Task: estimate the GGA-PBE result for clausthalite (lead selenide) (under uniaxial strain of -2% in the [111] direction).
Answer: energy relative to the unstrained structure 1.725 meV/atom and uniaxial tensile stress (negative in compression) -0.896 GPa

Q: What does PW91 give for a 2D slab of MoS₂ (molybdenum disulfide) (+0.75% uniaxial strain along the shortest lattice vector)?
A: The energy relative to the unstrained structure is 0.629 meV/atom and the σ_2D (uniaxial, tensile positive) is 0.885 N/m.

Q: What does GFN1-xTB (tight binding) give for Ge₇Si (Pmm2) (-1.5% (100) biaxial strain)?
A: The energy relative to the unstrained structure is 4.462 meV/atom and the average in-plane stress (tensile positive) is -1.930 GPa.

Task: estimate the GGA-PBEsol result for GaPb₂SbO₆ (P4/mmm) (under uniaxial strain of +2.25% in the [110] direction, other dimensions fixed).
Answer: energy relative to the unstrained structure 5.420 meV/atom and uniaxial tensile stress (negative in compression) 6.442 GPa

Q: What does GGA-PBEsol give for tetragonal PbTiO3 (P4mm) (+1% biaxial strain in the (001) plane)?
A: The energy relative to the unstrained structure is 1.339 meV/atom and the average in-plane stress (tensile positive) is 1.711 GPa.

Task: estimate the SevenNet-l3i5 (machine-learned potential) result for InGaAlAs3 (Cm) (-1% uniaxial strain along [001]).
Answer: energy relative to the unstrained structure 0.421 meV/atom and uniaxial tensile stress (negative in compression) -0.521 GPa

Task: estimate the PET-OMAD-S+D3(BJ) (machine-learned potential) result for W₄S₃Se₄Te (Cm) (under uniaxial strain of +0.8% in the [010] direction).
Answer: energy relative to the unstrained structure 0.689 meV/atom and uniaxial tensile stress (negative in compression) 1.529 GPa

Q: What does GGA-PBEsol give for GaIn₃Te₄ (I422) (under uniaxial strain of -2.4% in the [001] direction)?
A: The energy relative to the unstrained structure is 3.244 meV/atom and the uniaxial tensile stress (negative in compression) is -1.459 GPa.

Q: What does GGA-PBEsol give for SnSiC₂ (R3m) (+2.4% biaxial strain in (0001), no Poisson relaxation)?
A: The energy relative to the unstrained structure is 18.73 meV/atom and the average in-plane stress (tensile positive) is 9.195 GPa.

Q: What does Tersoff (force field) give for GeSi3 (Pm) (-4.5% biaxial strain in the (001) plane)?
A: The energy relative to the unstrained structure is 57.18 meV/atom and the average in-plane stress (tensile positive) is -10.28 GPa.

Task: estimate the r²SCAN result for Ga₂In₂P₃As (R3m) (under uniaxial strain of +3% in the [0001] direction, other dimensions fixed).
Answer: energy relative to the unstrained structure 9.424 meV/atom and uniaxial tensile stress (negative in compression) 4.270 GPa

Task: estimate the GGA-PBE result for Co₄GeSi₃ (R3) (-1% (0001) biaxial strain).
Answer: energy relative to the unstrained structure 2.841 meV/atom and average in-plane stress (tensile positive) -3.869 GPa